Calculated properties

According to r2SCAN, the sodium magnesium iodide Na2MgI4 in I4/mmm (remark: doubtful: two programs disagree under PBEsol) has a hole mass (harmonic mean over directions) of 1.016 m_e.
At the WC level, the magnesium lanthanum cadmium phosphide Mg2LaCdP3 in P6_3/mmc shows a hole mass (harmonic mean over directions) of 0.216 m_e.
At the r2SCAN+rVV10 level, the tin platinum oxide SnPtO4 in I4_1md shows a hole mass (harmonic mean over directions) of 2.068 m_e.
According to mTASK, Zn3CdO2SeS in P1 has a hole mass (harmonic mean over directions) of 0.602 m_e.
According to r2SCAN, lithium indium sulfide in R3m has a hole mass (harmonic mean over directions) of 0.844 m_e.
At the r2SCAN+rVV10 level, the cesium lithium zirconium fluoride CsLiZrF6 in P312 shows a hole mass (harmonic mean over directions) of 2.259 m_e.
According to r2SCAN, NaGaSTe in Cc has a hole mass (harmonic mean over directions) of 0.597 m_e, a shear modulus (Hill average) of 12.03 GPa, a Young's modulus (Hill average) of 31.76 GPa, a Poisson's ratio (Hill average) of 0.320 and a longitudinal speed of sound in a polycrystal of 3.464 km/s.
According to r2SCAN, Ca3AlGa2Si2TaO14 in C2 (remark: doubtful) has a hole mass (harmonic mean over directions) of 3.502 m_e.
According to LDA, the strontium calcium antimonide SrCa2Sb2 in P-3m1 has a hole mass (harmonic mean over directions) of 0.417 m_e, a shear modulus (Hill average) of 17.84 GPa, a Young's modulus (Hill average) of 45.79 GPa, an elastic constant C11 of 64.76 GPa and an elastic constant C12 of 29.63 GPa.
According to r2SCAN, Co3IrSb4Te4 in R3 (remark: doubtful) has a hole mass (harmonic mean over directions) of 0.306 m_e.
At the rev-vdW-DF2 level, Cs3Rb2AgSb2 in R-3m shows a hole mass (harmonic mean over directions) of 0.995 m_e.
According to LDA, ordered Al0.5In0.5OCl in Pmm2 has a hole mass (harmonic mean over directions) of 1.317 m_e, a shear modulus (Hill average) of 32.41 GPa, a Young's modulus (Hill average) of 79.85 GPa and a Poisson's ratio (Hill average) of 0.232.
According to PBEsol, Sr2CaMg6Sb6 in P-31m has a hole mass (harmonic mean over directions) of 0.219 m_e, a shear modulus (Hill average) of 27.03 GPa, a Young's modulus (Hill average) of 66.56 GPa, a highest zone-centre vibration of the computed cell of 250.9 cm⁻¹, an energy of mixing from CaMg2Sb2 and SrMg2Sb2 in the P-3m1 structure of 3.476 meV/atom and a Poisson's ratio (Hill average) of 0.231.
At the PBEsol level, Al3As2Sb in P3m1 shows a hole mass (harmonic mean over directions) of 0.226 m_e, a shear modulus (Hill average) of 35.24 GPa, a Young's modulus (Hill average) of 89.35 GPa, an elastic constant C11 of 116.9 GPa and an elastic constant C12 of 39.86 GPa.
At the HLE16 level, the potassium zirconium hydride K2ZrH6 in P-62m shows a hole mass (harmonic mean over directions) of 2.924 m_e.
At the PBEsol level, ordered Cd0.25Zn0.75Te0.5S0.5 in Amm2 shows a hole mass (harmonic mean over directions) of 0.237 m_e, a shear modulus (Hill average) of 23.28 GPa, a Young's modulus (Hill average) of 61.54 GPa, a highest zone-centre vibration of the computed cell of 276.1 cm⁻¹, an energy of mixing from CdZn3S4 and CdZn3Te4 in the Amm2 structure of 52.87 meV/atom and a Poisson's ratio (Hill average) of 0.322.
According to mBJ, lithium azide in R-3m (remark: doubtful) has a hole mass (harmonic mean over directions) of 2.362 m_e.
At the r2SCAN level, yttrium selenide fluoride in P-6m2 shows a hole mass (harmonic mean over directions) of 0.526 m_e.
At the vdW-DF-C09 level, KAuF6 in R-3 shows a hole mass (harmonic mean over directions) of 3.958 m_e, a shear modulus (Hill average) of 15.64 GPa, a Young's modulus (Hill average) of 39.49 GPa, an elastic constant C11 of 50.27 GPa and an elastic constant C12 of 18.15 GPa.
At the LDA+U level, Au3VS3Se in R3m shows a hole mass (harmonic mean over directions) of 0.515 m_e.
At the PBEsol level, Ga2AlAs2P in Cm shows a hole mass (harmonic mean over directions) of 0.212 m_e, a shear modulus (Hill average) of 43.48 GPa, a Young's modulus (Hill average) of 109.3 GPa, a highest zone-centre vibration of the computed cell of 421.4 cm⁻¹, an energy of mixing from Ga2AlP3 and Ga2AlAs3 in the Cmc21 structure of 5.922 meV/atom and a Poisson's ratio (Hill average) of 0.257.
At the LDA level, the sodium scandium bismuth sulfide Na2ScBiS4 in P2/m (remark: doubtful) shows a hole mass (harmonic mean over directions) of 0.709 m_e.
At the TPSS level, Mg2AgInS4 in Cm (remark: doubtful) shows a hole mass (harmonic mean over directions) of 0.927 m_e.
According to r2SCAN, CuGeNO in Pmmn (remark: doubtful) has a hole mass (harmonic mean over directions) of 3.026 m_e.